Calculated properties

When cubic HfFe$_5$ (space group F-43m) (+3.6% axial strain in the [110] direction) is calculated with GGA-PBEsol, the magnetic moment is 1.7 μB per atom. We ran GGA-PBEsol on Sr2MgCrO6 (space group I4/m) (remark: doubtful) and found that its hole effective mass (harmonic mean over directions) is 1.665 mₑ, its polycrystalline shear modulus in the Voigt-Reuss-Hill approximation is 62.57 GPa, its Young's modulus E in the Hill approximation is 163.9 GPa, its Poisson's ratio (Voigt–Reuss–Hill average) is 0.310, its polycrystalline longitudinal sound velocity is 6.688 km s⁻¹ and its transverse sound velocity v$_t$ of the polycrystalline aggregate is 3.510 km s⁻¹. When cubic HfAuCu$_4$ (space group F-43m) (ε$_{biax}$ = +1% in the (001) plane) is calculated with HSE (remark: without LO-TO splitting), the highest phonon wavenumber at q = 0 (without LO–TO splitting) is 319 cm-1. We ran r²SCAN on cubic RbKNaAs (space group F-43m) and found that its mean atomic volume is 30 A^3/atom. We ran MACE-MPA-0 (machine-learned potential) on hexagonal CrNi$_5$ (space group P-62m) and found that its formation energy per atom is 0.0 eV per atom. We ran PET-OMAD-S (machine-learned potential) on cubic Ba$_2$AlSbO$_6$ (space group Fm-3m) and found that its polycrystalline longitudinal sound velocity is 6.455 km s⁻¹, its transverse sound velocity v$_t$ of the polycrystalline aggregate is 3.767 km s⁻¹ and its elastic Debye temperature θ$_D$ is 534.1 K. When rhombohedral Cd$_2$AlBiO$_6$ (space group R3) is calculated with M11-L, the conduction-band effective mass is 0.15 mₑ. When cubic MgZnRb$_2$F$_6$ (space group Fm-3m) is calculated with GGA-PBEsol, the formation energy per atom is -2.9 eV per atom. When Ca2MgO3 (space group P-3m1) is calculated with r²SCAN, the formation energy per atom is -3.1 eV per atom. When orthorhombic ordered Cd$_{0.2}$Zn$_{0.8}$Te (space group Imm2) is calculated with GGA-PBEsol, the mean atomic volume is 29 A^3/atom. We ran DFT-LDA on YZrZn6 (space group P-6m2) and found that its calculated E$_g$ is 0.0 eV. When tetragonal Mg$_2$ScPd$_3$ (space group P4/mmm) is calculated with WC, the DOS within ~0.2 eV of E$_F$ is 0.462 states/eV per atom. When monoclinic Sc$_4$Se$_4$TeS (space group C2/m) is calculated with mBEEF, the mean atomic volume is 26 A^3/atom. When trigonal Ni$_3$Ga$_2$Zn (space group P-3m1) is calculated with r²SCAN, the DOS within ~0.2 eV of E$_F$ is 0.483 states/eV per atom, the Drude ħω_p (rms average over x, y and z) is 6.995 eV, the Drude ħω_p (ab-plane component) is 7.050 eV, the ħω_p,c is 6.885 eV, the ρ$_{0λ}$ averaged over transport directions is 7.049 10⁻¹⁶ Ω m² and the in-plane ρλ product is 6.945 10⁻¹⁶ Ω m². When MgHg2Zn2Te5 (space group I-4m2) is calculated with r²SCAN, the softest optical mode frequency at q = 0 (negative if unstable) is 16.70 cm-1. When monoclinic HfPbK<sub>2</sub>Te<sub>4</sub> (space group P2/m) is calculated with TPSSh, the calculated lowest direct band-gap energy E$_{dir}$ is 0.979 eV.